Task: estimate the r2SCAN with semicore states result for the 96 O atoms in melt-quenched amorphous InGaZnO4 (quench rate 270 K/ps) (melt-quench model no. 6, without defects) (remark: such values missed their lab check; a learned potential made the glass).
Answer: mean absolute ¹⁷O quadrupolar coupling constant C_Q over all sites 3.80 MHz, average absolute ¹⁷O NQCC (C_Q) across the 48 sites bonded to 3 metal cations 4.77 MHz and average absolute ¹⁷O NQCC (C_Q) across the 47 sites bonded to 4 metal cations 2.79 MHz